First-principles data

the first transition state in the aqueous cleavage of the Si-N bond of Si(SiH3)(NH2)2-NHSiH3 (a cluster model of silicon-rich nitride) by HF2⁻, 3 further explicit waters, etchant at 1 mol/L, associative path; at this point: Si-F forms by B3LYP-D4/C-PCM => silicon–nitrogen separation along the bond to the leaving group 1.705 Å, magnitude of the imaginary vibrational frequency 58 1/cm, forming Si–F bond distance 2.791 Å, angle of the bond being formed to the leaving-group bond 77 °
bare Ru(0001), reaction Ru(chd)(CO)3 → Ru(chd)(CO)2* + CO* (Ru(chd)(CO)3 = tricarbonyl(1,3-cyclohexadiene)ruthenium) at a full inhibitor layer of butanal (bound by butanal → C4H7O* + ½ H2; 3.8 per nm²), 1.57 nm² cell, gas at 10 Pa by transition-state theory on rev-vdW-DF2//r2SCAN+rVV10 (remark: not checked against measurements; a product has no bond to the surface, and might desorb; an unconfirmed saddle; with estimated vibrations) => base-10 logarithm of the reverse rate coefficient in s⁻¹ at 250 °C -1.6